Calculated properties

YCoGe3 [Cmmm]
functional: DFT (r2SCAN)
interband ε2 (3 eV): 15
interband ε2 (5 eV): 12

CeMgNi4 [F-43m]
functional: DFT (r2SCAN)
interband ε2 (3 eV): 13
interband ε2 (5 eV): 9.0

BaIn [Pmma]
functional: DFT (r2SCAN)
interband ε2 (3 eV): 11
interband ε2 (5 eV): 3.2

RhGeO4 [Cmmm]
functional: DFT (r2SCAN)
interband ε2 (0.5 eV): 27
interband ε2 (0.75 eV): 13
interband ε2 (1 eV): 5.5
interband ε2 (1.25 eV): 3.1
interband ε2 (1.5 eV): 1.8
interband ε2 (2 eV): 2.8

PtCu3Zn [C2/m]
functional: DFT (r2SCAN)
interband ε2 (3 eV): 8.6
interband ε2 (5 eV): 6.3

Ir5InGa4 [P4/mmm]
functional: DFT (r2SCAN)
interband ε2 (3 eV): 12
interband ε2 (5 eV): 7.6

YZnGa [Immm]
functional: DFT (r2SCAN)
interband ε2 (3 eV): 12
interband ε2 (5 eV): 9.7

TaCr3Ga2C2 [P3m1]
functional: DFT (r2SCAN)
interband ε2 (0.5 eV): 33
interband ε2 (0.75 eV): 38
interband ε2 (1 eV): 43
interband ε2 (1.25 eV): 32
interband ε2 (1.5 eV): 25
interband ε2 (2 eV): 23